First-principles data

We ran DFT-r2SCAN on MgB2C2 (space group Pnnm) and found that its K/μ is 1.16, its vl is 11.2 km s⁻¹, its shear sound velocity is 7.10 km s⁻¹, its vm is 7.81 km s⁻¹, its Debye temperature is 1109 K and its theoretical minimum κL is 3.2 W m⁻¹ K⁻¹.